Simulation summary

Q: What does MACE-MPA-0 (machine-learned potential) give for La3AuN3 [P4/mmm, #123]?
A: The E_form is -1.19 eV atom⁻¹.

Task: estimate the MACE-MPA-0 (machine-learned potential) result for Sc3Hf2TaIr6 [Cmmm].
Answer: E_form -0.89 eV atom⁻¹

Task: estimate the AM05 result for Fe3CuPtNi7 [Pmmm] (remark: doubtful: it includes the strain energy of another functional's geometry).
Answer: E_form -0.07 eV atom⁻¹

Task: estimate the DFT (LDA) result for Au2SiO3 [P2_1/m, #11] (remark: doubtful: it includes the strain energy of another functional's geometry).
Answer: E_form -1.28 eV atom⁻¹

Task: estimate the optB88-vdW result for Au5NiAs [P4/mmm] (remark: doubtful: it includes the strain energy of another functional's geometry).
Answer: E_form 0.16 eV atom⁻¹

Q: What does MACE-MPA-0 (machine-learned potential) give for ordered In0.5Ga0.5Bi [P3m1, #156]?
A: The E_form is 0.03 eV atom⁻¹.

Q: What does DFT-HSE06 give for Mg3RuPd2InPb2 [Amm2, #38]?
A: The E_form is -0.36 eV atom⁻¹.

Q: What does SevenNet-0 (machine-learned potential) give for ScCuOSe [R-3m]?
A: The E_form is -1.83 eV atom⁻¹.

Task: estimate the DFT-HSE06 result for BaAl2PbO6 [R-3, #148].
Answer: E_form -2.40 eV atom⁻¹

Q: What does DFT-HSE06 give for Sr7Bi3O2 [I4/mmm, #139]?
A: The E_form is -1.57 eV atom⁻¹.

Q: What does MACE-MPA-0 (machine-learned potential) give for Ga3Al2PSb4 [R3m, #160]?
A: The E_form is -0.18 eV atom⁻¹.

Q: What does TM give for Ag2CeN2 [P-3m1]?
A: The E_form is -0.27 eV atom⁻¹.